DFT results

[PBE] LiMgPtSn (#216): bulk modulus B = 89 GPa
[PBE] Mg4Sn3SiP8 (#156): bulk modulus B = 53 GPa